Calculated properties

tetragonal H4 K4 Ni1 Pt1(110) surface (P4/mmm), 5.7 Å film
functional: PET-OMat-S+D3(BJ) (machine-learned potential)
γ_surf: 0.34 J/m2

galena (PbS), (001) facet, 18.0 Å film
functional: GGA-PBEsol
γ_surf: 0.25 J/m2

trigonal Co1 Cu1 Ni1(11-20) surface (P3m1), 6.2 Å film
functional: PET-OMat-S (machine-learned potential)
γ_surf: 2.18 J/m2

rock-salt PbSe (Fm-3m), (001) surface, 15.3 Å film
functional: PET-OMat-S (machine-learned potential)
γ_surf: 0.18 J/m2